At the DFT (PBEsol) level, HfNb3Si4 [Pmmm] (at a pressure of 8 GPa) shows a longest Si bond length in the first coordination shell of 2.964 Å and a relative volume change of -4.399 %.